Computed values

Q: What does HSE06 give for a defect pair of a Sb dopant on a Ge site and a vacancy on the Ge sublattice in tetragonal GeO<sub>2</sub> (q = -2, S = 1/2, approximately C1 symmetry)?
A: The total spin-up minus spin-down population of the Ge atoms is -0.02 electrons, the total spin-up minus spin-down population of the O atoms is 1.02 electrons and the total spin-up minus spin-down population of the Sb atoms is 0.00 electrons.

Q: What does HSE06 give for an interstitial Mn atom in zinc blende Si<sub>0.5</sub>Ge<sub>0.5</sub> (F-43m) (ordered alloy, spin-2 center in the +1 charge state, nearly C_3v symmetric)?
A: The total spin-up minus spin-down population of the Ge atoms is 0.06 electrons, the total spin-up minus spin-down population of the Mn atoms is 3.81 electrons and the total spin-up minus spin-down population of the Si atoms is 0.14 electrons.